First-principles data

GaPSbSr2 (P2_1/m) by r²SCAN+rVV10 => quadrupole coupling size (Sb) 207 MHz, highest NQR line (Sb) 55.8 MHz, field gradient Vzz (P) 5.89 ×10²¹ V/m², field gradient's asymmetry (P) 0.59
Ca5Bi (Cmmm) by r2SCAN => permittivity at 633 nm (ε1) -2.6, permittivity at 633 nm (ε2) 11